Simulation summary

ScGa3Al3N7 (Cm), Cd_Al (site 2 of 3), 1 in every 9 substituted; r2SCAN+rVV10; total spin moment per cell: 1 Bohr magnetons; largest local magnetic moment (spin contribution): 0.426 Bohr magnetons
AsSeCl, neutral As-on-Se antisite in a sheet, 36-atom cell; GGA-PBEsol (remark: doubtful: the moment doesn't fit the electron count, so bands are partly filled on this k-mesh); total spin moment per cell: 0.511 Bohr magnetons; largest local magnetic moment (spin contribution): 0.034 Bohr magnetons
RbTlS (R3m), Ra_Rb, 1 in every 12 substituted; r2SCAN meta-GGA; total spin moment per cell: 1 Bohr magnetons; largest local magnetic moment (spin contribution): 0.094 Bohr magnetons
hafnon (HfSiO4), vanadium dopant on a Si site, 1 in every 8 substituted; GGA-PBEsol; total spin moment per cell: 1 Bohr magnetons; largest local magnetic moment (spin contribution): 0.712 Bohr magnetons
V2MnBr6 (C2/m), Vac_Br^{0} (next to 3 V), cell size N_atoms = 27; rVV10 (remark: not the ground state); total spin moment per cell: 34 Bohr magnetons; largest local magnetic moment (spin contribution): 4.543 Bohr magnetons
MgZn3Si2O8 (C2), V_Zn^{0} (site 2 of 2), cell size N_atoms = 28; PBEsol+SOC; total spin moment per cell: 1.999 Bohr magnetons; largest local magnetic moment (spin contribution): 0.249 Bohr magnetons; largest orbital moment magnitude on any atom: 0.009 Bohr magnetons
β′-MoO3, Hf_Mo (site 2 of 2), 1 in every 8 substituted; r2SCAN meta-GGA; total spin moment per cell: 2 Bohr magnetons; largest local magnetic moment (spin contribution): 0.744 Bohr magnetons
cation-ordered rock-salt Li3NbO4, Pb_Li, 1 in every 12 substituted; GGA-PBEsol; total spin moment per cell: 0.969 Bohr magnetons; largest local magnetic moment (spin contribution): 0.237 Bohr magnetons
MgCdSSe (Cm), V_Mg^{0} (next to 3 S and 1 Se), cell size N_atoms = 36; LAK; total spin moment per cell: 2 Bohr magnetons; largest local magnetic moment (spin contribution): 0.497 Bohr magnetons
Zr2CoPt3Si4 (P-4m2), V_Zr^{0}, cell size N_atoms = 40; r2SCAN meta-GGA (remark: doubtful); total spin moment per cell: 0.045 Bohr magnetons
MgCd2Te3 (P3m1), Sb_Te (site 5 of 6), 1 in every 18 substituted; r2SCAN meta-GGA (remark: doubtful: the moment doesn't fit the electron count, so bands are partly filled on this k-mesh); total spin moment per cell: 0.568 Bohr magnetons; largest local magnetic moment (spin contribution): 0.121 Bohr magnetons
CaMnGe2O7 (C2), neutral Ar interstitial, 33-atom cell; DD-PBE0; total spin moment per cell: 9 Bohr magnetons; largest local magnetic moment (spin contribution): 2.696 Bohr magnetons
Ni3O4 (Cmmm), V_O^{0} (5-fold site), cell size N_atoms = 28; HSE06 hybrid DFT; total spin moment per cell: 16 Bohr magnetons; largest local magnetic moment (spin contribution): 1.756 Bohr magnetons
BaVAsO6 (P312), Li_i^{0}, cell size N_atoms = 27; DFT-LDA (remark: doubtful: the moment doesn't fit the electron count, so bands are partly filled on this k-mesh); total spin moment per cell: 0.778 Bohr magnetons; largest local magnetic moment (spin contribution): 0.234 Bohr magnetons
InVO4-I, Zr_In (site 2 of 2), 1 in every 4 substituted; optB88-vdW; total spin moment per cell: 1 Bohr magnetons; largest local magnetic moment (spin contribution): 0.348 Bohr magnetons
In4Al3As6Sb (Cm), V_As^{0} (site 3 of 6), cell size N_atoms = 42; r2SCAN+rVV10 (remark: doubtful: the moment doesn't fit the electron count, so bands are partly filled on this k-mesh); total spin moment per cell: 0.874 Bohr magnetons; largest local magnetic moment (spin contribution): 0.095 Bohr magnetons
MgFe2O4 (P2/m), Mn_Fe, 1 in every 8 substituted; r2SCAN meta-GGA; total spin moment per cell: 1 Bohr magnetons; largest local magnetic moment (spin contribution): 3.791 Bohr magnetons
YCrO4F (C2/m), N_O (site 1 of 3), 1 in every 16 substituted; GGA-PBEsol; total spin moment per cell: 1 Bohr magnetons; largest local magnetic moment (spin contribution): 0.461 Bohr magnetons
Nb2MoSi2 (P4/mbm), Cr_Mo, 1 in every 6 substituted; PBEsol+SOC (remark: doubtful); total spin moment per cell: 1.473 Bohr magnetons
Li4CuNBr2 (Immm), S_Br, 1 in every 10 substituted; r2SCAN meta-GGA; total spin moment per cell: 1 Bohr magnetons; largest local magnetic moment (spin contribution): 0.119 Bohr magnetons
CaI2 (R-3m), Ca_i^{0}, cell size N_atoms = 36; TASK (remark: doubtful: the moment doesn't fit the electron count, so bands are partly filled on this k-mesh); total spin moment per cell: 0.999 Bohr magnetons; largest local magnetic moment (spin contribution): 0.114 Bohr magnetons
CuAlTe2 (I-42d), Ni substituting for Cu, 1 in 8; r2SCAN meta-GGA; total spin moment per cell: 1 Bohr magnetons
CaNi4Sn2 (I4/mcm), Fe_Ni, 1 in every 16 substituted; r2SCAN+rVV10 (remark: doubtful); total spin moment per cell: 3.786 Bohr magnetons
Ti2CoAl (Cm), vanadium dopant on a Ti site (3-fold site), 1 in every 18 substituted; r2SCAN meta-GGA (remark: doubtful); total spin moment per cell: 7.587 Bohr magnetons; largest local magnetic moment (spin contribution): 1.089 Bohr magnetons
Fr3LuF6 (I4/m), neutral F vacancy (6-fold site), 30-atom cell; r2SCAN+D3(BJ) (remark: doubtful); total spin moment per cell: 0.111 Bohr magnetons; largest local magnetic moment (spin contribution): 0.004 Bohr magnetons
Li2PbGeCl6 (R3), Ge_Cl^{0} (site 2 of 2), cell size N_atoms = 40; GGA-PBEsol; total spin moment per cell: 1 Bohr magnetons; largest local magnetic moment (spin contribution): 0.277 Bohr magnetons
Nb2C (P-3m1), Mn substituting for Nb, 1 in 18; r2SCAN+rVV10 (remark: doubtful); total spin moment per cell: 2.607 Bohr magnetons
Sc3In2Ga2N7 (R3m), Si_N (site 3 of 7), dopant: Si, 4.76%; r2SCAN meta-GGA; total spin moment per cell: 0.919 Bohr magnetons; largest local magnetic moment (spin contribution): 0.206 Bohr magnetons
scheelite-type CaMoO4 (I41/a), Ta substituting for Ca, 1 in 4; GGA-PBEsol (remark: doubtful: the moment doesn't fit the electron count, so bands are partly filled on this k-mesh); total spin moment per cell: 2.695 Bohr magnetons; largest local magnetic moment (spin contribution): 0.557 Bohr magnetons
ZnCr2SnO6 (R3), neutral Cr-on-Sn antisite, 40-atom cell; r2SCAN meta-GGA; total spin moment per cell: 26 Bohr magnetons; largest local magnetic moment (spin contribution): 2.610 Bohr magnetons
Cu2ZnSnS4 (I-4), W substituting for Sn, 1 in 4; vdW-DF2 (remark: doubtful: the k-mesh, or the interpolation on it, may be too coarse); total spin moment per cell: 1.925 Bohr magnetons
In5AlAs6 (P3m1), neutral Al-on-As antisite (site 4 of 6), 36-atom cell; r2SCAN meta-GGA (remark: doubtful); total spin moment per cell: 0.108 Bohr magnetons; largest local magnetic moment (spin contribution): 0.007 Bohr magnetons